Simulation summary

r2SCAN+rVV10 gives K2PuSnS4 (space group P2/m) a magnetic moment per atom of 0.00 μB per atom.

HSE06 hybrid DFT predicts that Ti2TeSe3 (space group Pm) has a computed VBM–CBM gap of 0.00 eV.

r2SCAN meta-GGA gives Mn<sub>2</sub>CrAl (space group Fm-3m) a reflectance at 450 nm of 48 %, a reflectance at 550 nm of 35 %, a reflectance at 633 nm of 40 % and a reflectance at 650 nm of 43 %.

HSE06 hybrid DFT predicts that Cs<sub>3</sub>PuF<sub>7</sub> (space group Cm) has a computed minimum direct band gap of 4.10 eV.